Simulation summary

We ran r²SCAN on intermetallic Li3Mg3In2 (R3m) and found that its interband ε2 (0.5 eV) is 43, its interband ε2 (0.75 eV) is 11, its interband ε2 (1 eV) is 4.8, its interband ε2 (1.25 eV) is 3.9, its interband ε2 (1.5 eV) is 5.5 and its interband ε2 (2 eV) is 42.
When the strontium rhodium phosphide Sr2Rh2P (C2/c) is calculated with r²SCAN, the interband ε2 (3 eV) is 9.7 and the interband ε2 (5 eV) is 4.6.
We ran r²SCAN on intermetallic PdAuIn4 (P4/mmm) and found that its interband ε2 (0.5 eV) is 51, its interband ε2 (0.75 eV) is 34, its interband ε2 (1 eV) is 24, its interband ε2 (1.25 eV) is 15, its interband ε2 (1.5 eV) is 12 and its interband ε2 (2 eV) is 16.
We ran r2SCAN+rVV10 on the calcium bismuth nitride Ca4Bi2N (I4/mmm) and found that its interband ε2 (0.5 eV) is 11, its interband ε2 (0.75 eV) is 10, its interband ε2 (1 eV) is 12, its interband ε2 (1.25 eV) is 7.0, its interband ε2 (1.5 eV) is 4.0 and its interband ε2 (2 eV) is 0.17.
We ran r²SCAN on the lanthanum rhodium zinc silicide La2Rh4ZnSi3 (P-4m2) and found that its interband ε2 (3 eV) is 13 and its interband ε2 (5 eV) is 7.8.
We ran r²SCAN on intermetallic Sc5MoRu6 (Immm) and found that its interband ε2 (0.5 eV) is 37, its interband ε2 (0.75 eV) is 27, its interband ε2 (1 eV) is 12, its interband ε2 (1.25 eV) is 15, its interband ε2 (1.5 eV) is 26 and its interband ε2 (2 eV) is 24.
We ran r²SCAN on Hf4Ru3Zn (Pmmm) and found that its interband ε2 (3 eV) is 16 and its interband ε2 (5 eV) is 13.
When intermetallic Mn3Co2 (R-3m) is calculated with r²SCAN, the interband ε2 (3 eV) is 23 and the interband ε2 (5 eV) is 7.1.
We ran r²SCAN on intermetallic Ca2ZnGa2 (C2/m) and found that its interband ε2 (3 eV) is 10 and its interband ε2 (5 eV) is 5.2.
We ran r²SCAN on intermetallic UIrPt4 (F-43m) and found that its interband ε2 (3 eV) is 16 and its interband ε2 (5 eV) is 9.0.
We ran r²SCAN on Sc6As5S (C2/m) and found that its interband ε2 (0.5 eV) is 0.90, its interband ε2 (0.75 eV) is 1.0, its interband ε2 (1 eV) is 3.3, its interband ε2 (1.25 eV) is 7.7, its interband ε2 (1.5 eV) is 9.3 and its interband ε2 (2 eV) is 11.
We ran r²SCAN on MnSbS2 (R-3m) and found that its interband ε2 (3 eV) is 8.6 and its interband ε2 (5 eV) is 5.2.
When Zr2CoPTe (P63/mmc) is calculated with r²SCAN, the interband ε2 (0.5 eV) is 11, the interband ε2 (0.75 eV) is 5.2, the interband ε2 (1 eV) is 4.4, the interband ε2 (1.25 eV) is 15, the interband ε2 (1.5 eV) is 18 and the interband ε2 (2 eV) is 14.
We ran r²SCAN on the iridium zinc germanide Ir6Zn5Ge (Cmmm) and found that its interband ε2 (0.5 eV) is 41, its interband ε2 (0.75 eV) is 20, its interband ε2 (1 eV) is 11, its interband ε2 (1.25 eV) is 7.3, its interband ε2 (1.5 eV) is 6.3 and its interband ε2 (2 eV) is 11.
When the yttrium copper phosphide YCu4P2 (P42/mnm) is calculated with r²SCAN, the interband ε2 (3 eV) is 14 and the interband ε2 (5 eV) is 7.8.
When intermetallic Ca3Ni2In7 (Cmmm) is calculated with r²SCAN, the interband ε2 (0.5 eV) is 64, the interband ε2 (0.75 eV) is 56, the interband ε2 (1 eV) is 50, the interband ε2 (1.25 eV) is 40, the interband ε2 (1.5 eV) is 32 and the interband ε2 (2 eV) is 16.
We ran r²SCAN on intermetallic Y2ScAg6 (C2/m) and found that its interband ε2 (0.5 eV) is 70, its interband ε2 (0.75 eV) is 36, its interband ε2 (1 eV) is 30, its interband ε2 (1.25 eV) is 21, its interband ε2 (1.5 eV) is 19 and its interband ε2 (2 eV) is 11.
We ran r²SCAN on the magnesium gold germanide Mg2AuGe (P4/mmm) and found that its interband ε2 (3 eV) is 8.0 and its interband ε2 (5 eV) is 3.9.
When the lanthanum iridium copper germanide La2Ir3CuGe4 (P-4m2) is calculated with r²SCAN, the interband ε2 (0.5 eV) is 67, the interband ε2 (0.75 eV) is 69, the interband ε2 (1 eV) is 43, the interband ε2 (1.25 eV) is 29, the interband ε2 (1.5 eV) is 20 and the interband ε2 (2 eV) is 12.
We ran r²SCAN on the titanium arsenide TiAs (P63/mmc) and found that its interband ε2 (0.5 eV) is 48, its interband ε2 (0.75 eV) is 40, its interband ε2 (1 eV) is 34, its interband ε2 (1.25 eV) is 33, its interband ε2 (1.5 eV) is 22 and its interband ε2 (2 eV) is 16.
When intermetallic Dy5Tl3 (I4/mcm) is calculated with r²SCAN, the interband ε2 (3 eV) is 9.3 and the interband ε2 (5 eV) is 8.6.
We ran r²SCAN on intermetallic YSc2Ga2 (P4/mbm) and found that its interband ε2 (0.5 eV) is 72, its interband ε2 (0.75 eV) is 49, its interband ε2 (1 eV) is 41, its interband ε2 (1.25 eV) is 34, its interband ε2 (1.5 eV) is 22 and its interband ε2 (2 eV) is 14.
We ran r²SCAN on intermetallic ZrCu7In5 (Imm2) and found that its interband ε2 (0.5 eV) is 100, its interband ε2 (0.75 eV) is 67, its interband ε2 (1 eV) is 35, its interband ε2 (1.25 eV) is 29, its interband ε2 (1.5 eV) is 26 and its interband ε2 (2 eV) is 19.
We ran r²SCAN on intermetallic CaLa2Ni2 (P4/mbm) and found that its interband ε2 (0.5 eV) is 65, its interband ε2 (0.75 eV) is 52, its interband ε2 (1 eV) is 36, its interband ε2 (1.25 eV) is 29, its interband ε2 (1.5 eV) is 23 and its interband ε2 (2 eV) is 21.